Computed values

Ga5Ni (I4/mcm, no. 140), r2SCAN-relaxed structure
functional: PBEsol + Boltzmann transport with a constant mean free path
remark: not checked against measurements
transverse orbital magnetoresistance Δρ/ρ (averaged over three axes, with field times mean free path at 100 T nm): 4.1 %
transverse orbital magnetoresistance Δρ/ρ (averaged over three axes, with field times mean free path at 1000 T nm): 100 %
longitudinal orbital magnetoresistance Δρ/ρ (averaged over three axes, with field times mean free path at 100 T nm): 2.1 %
longitudinal orbital magnetoresistance Δρ/ρ (averaged over three axes, with field times mean free path at 1000 T nm): 30 %

hydroxylated monoclinic HfO2(-111) with 2.3 terminal and 2.3 bridging OH/nm², reaction O-H* + SiCl4 → O-SiCl3* + HCl (first ligand exchange), in-plane supercell area 1.31 nm²
functional: rev-vdW-DF2//r2SCAN+rVV10
remark: not checked against measurements
reaction energy (from the separated reactants to the separated products): -1.05 eV
reaction energy (from the separated reactants to the adsorbed products, before desorption): -1.37 eV
desorption energy of the gaseous product: 0.31 eV

amorphous-phase InGaZnO4, Zn atom (neighbours O at 1.86, 1.92 and 2.14 Å; H at 1.70 Å; nearest metal In at 2.97 Å; 1.7 Å from the defect) at an O vacancy holding one H (charge +1; as H on metal; the missing O was bonded to 1 In and 3 Zn; nearest metals Zn at 1.8 Å, Zn at 2.0 Å, In at 2.2 Å, Zn at 2.6 Å and Ga at 3.3 Å)
functional: HSE06 on r2SCAN geometries
remark: such values missed their lab check; a learned potential made the glass
quadrupole coupling C_Q of ⁶⁷Zn: 29.3 MHz
field-gradient asymmetry η: 0.36

second intermediate in the aqueous cleavage of the Hf-O bond of Hf(OH)3-OTi(OH)3 (a cluster model of doped or mixed HfO2) by HCl, 3 further explicit waters, etchant at 1 mol/L, its parts already together, a path on which the metal first binds the new group; at this point: with the bond whole and a new group other than water on the metal
functional: B3LYP-D4/C-PCM
Hf-O distance (bond to the leaving group): 2.213 Å
Hf-Cl distance (new bond): 2.494 Å
angle between the new bond and the bond to the leaving group: 92 degrees

the reaction CH2NH2* → CH2NH* + H* on W(110)
functional: RPBE//rev-vdW-DF2
activation barrier from the adsorbed reactant: 1.03 eV

SiMe4 adsorbed on Si(100)-(2×1), with one H on each dimer atom, molecular adsorbate, areal density 0.85 nm⁻²
functional: r2SCAN+rVV10
shortest nonbonded distance from adsorbate H to surface H: 2.35 Å

α-cristobalite SiO2(101) slab with single (Q3) silanols at a coverage of 4.9 nm⁻², Hf atom (in C6H20HfN3O3Zr; bonded to 3 O, and to 2 O of the surface) of the adsorbed product of the step Hf-O-H* + Zr(NMe2)4 → Hf-O-Zr(NMe2)3* + HNMe2 (earlier: HfCl4 binds at O-H and loses Cl as HCl, then H2O replaces the grafted group's Cl with OH, releasing HCl (three times)), surface coverage 0.61 nm⁻²
functional: r2SCAN on r2SCAN+rVV10 geometries
remark: the product may have lower forms
Bader charge of Hf (ground state): 2.60 e

moly disilicide (I4/mmm, no. 139), substrate-free layer, 0.59 nm thick, parallel to the (101) plane, conduction along [1-1-1] at 300 K, slab of 6 atomic layers cleaved to leave Si 0.99 Å above the underlying Mo plane on each face, ordered array of 7.4 F adatoms per nm² on the upper face
functional: RPBE on rescaled r2SCAN geometries
remark: not checked against measurements
ballistic conductance per width: 2.75 G₀/nm
ballistic conductance per cross-sectional area: 0.356 ×10¹⁵ S/m²
ratio to the bulk's ballistic conductance per area: 2.45
ratio to the bulk's conductivity (at the same constant relaxation time): 1.41
ratio to the clean film's ballistic conductance (along the same crystal direction): 0.600